Simulation summary

When CdZrZn2 [P4/mmm] is calculated with sX-LDA, the calculated energy gap is 0.00 eV.
When hexagonal NbLiO₂ [P6₃/mmc, #194] (uniaxially strained by -2% along [11-20]) is calculated with evGW@r2SCAN, the calculated energy gap is 2.61 eV.